At the r²SCAN level, Ru [P6_3/mmc] (relaxed [0001] tensile loading at a fixed hydrostatic pressure of 4 GPa, with the pressurized crystal as the stress and strain reference) (remark: past the first instability in r2SCAN) shows a shortest Ru–Ru bond length at peak stress among bonds present in the unstrained crystal of 2.62 angstrom and a longest Ru–Ru bond length at peak stress (bonds as defined in the unstrained crystal) of 2.92 angstrom.